Simulation summary

Within HSE06 hybrid DFT, Al$_{2}$WMo (space group Fm$\bar{3}$m) is found to have a cell volume per atom of 14.9 Å^3/atom.